r2SCAN run on Zr2Si3As (space group Cmcm) finished: magnetic moment = 0.00 Bohr magnetons per atom
r2SCAN run on ScZr2TlC2S2 (space group R-3m) finished: magnetic moment = 0.00 Bohr magnetons per atom
HSE06+D3 run on rhombohedral Y3MgNi2Bi4 (space group R3m) finished: magnetic moment = 0.00 Bohr magnetons per atom
r2SCAN+rVV10 run on orthorhombic NaGe3P3 (space group Pnma) finished: magnetic moment = 0.00 Bohr magnetons per atom
r2SCAN run on orthorhombic Cu7Se4 (space group Cmm2) finished: magnetic moment = 0.00 Bohr magnetons per atom
r2SCAN run on trigonal Zr28Ti8In9Pb3C20Bi8As (space group P3m1) finished: magnetic moment = 0.00 Bohr magnetons per atom
r2SCAN run on Fe12Rh16Ga3 (space group Fm-3m) finished: magnetic moment = 1.73 Bohr magnetons per atom
r2SCAN run on hexagonal Sc2Mg2Zr4Nb2Al9 (space group P-6m2) finished: magnetic moment = 0.08 Bohr magnetons per atom